Calculated properties

| Compound | Space group | Case | Functional | Remark | Result |
|---|---|---|---|---|---|
| scheelite-type AgReO4(001) | - | 11.3 Å thick layer | DFT (r2SCAN) | - | electron affinity (EA) 5.11 eV |
| ScBiSb2Se3Te3 | - | Pb(Sb) (next to 2 Se and 4 Te) in a sheet, substitution level 1/4 | vdW-DF-cx | doubtful | total magnetic moment per cell 0.393 μ_B; largest atomic spin magnetic moment 0.050 μ_B |
| 3C-SiC(110) | F-43m | 12.4-Å-thick slab passivated with hydrogen | HSE06@PBE | - | electron affinity (EA) 2.91 eV |
| hexagonal diamond Sn(0001) | P6_3/mmc | 11.6-Å-thick slab passivated with hydrogen | DFT (LDA) | doubtful: it includes the strain energy of another functional's geometry | surface formation energy with respect to the bulk and H2 molecules 0.329 J m-2 |